Computed values

| Compound | Space group | System | Functional | Result |
|---|---|---|---|---|
| (010)-oriented Y5LaAs6 surface | C2/m | 6.2 Å thick | r2SCAN | work function 3.85 eV |
| YLa2O3 | P-3m1 | neutral Y on the La site, 24-atom supercell | vdW-DF-cx | mean density of states in a window of roughly ±0.4 eV centred on EF 0.410 states/eV per atom |
| YSe2 | P-1 | - | HSE06 | Voigt–Reuss–Hill shear modulus 25.84 GPa; E_VRH 68.10 GPa; isotropic Poisson ratio (VRH) 0.318; aggregate compressional wave velocity VP 4.328 km/s; isotropic aggregate VS 2.237 km/s; Debye temperature ΘD from the average sound velocity 250.2 K |
| ordered CuIn0.75Ga0.25O2 | P2/m | N substituting for O (site 3 of 4), on 1 of 16 sublattice sites | r²SCAN+D4 | total spin magnetic moment of the cell 1 μ_B; maximum spin magnetic moment on a single atom 0.180 μ_B |